Simulation summary

PBE0-D3(BJ)/SMD//B3LYP-D4 gives the aqueous cleavage of the Si-O bond of Si(OH)3-OAl(OH)2(H2O) (a cluster model of a silicate of Al) by OH⁻ (3 further explicit waters, etchant at 1 mol/L, associative path) (remark: this method missed its lab check; the change with temperature is unreliable; the metal has fewer neighbors than in many solids, so may react far more easily than its film; the metal may hold too few waters; forms with a further bridge, which can be much lower, were left out) a log10 of the Eyring rate per bond in s⁻¹ (80 °C, 1 mol/L of etchant) of -4.2.
PBEsol predicts that Ga,Nb co-doped antipolar orthorhombic Pbca ZrO2 with 12.5% Ga and 12.5% Nb on the cation sites (relaxed lattice parameters and positions (zero stress), one Zr24Ga4Nb4O64 SQS, no configurational averaging) (remark: not checked against measurements) has an energy relative to the monoclinic phase of 68.3 meV per formula unit.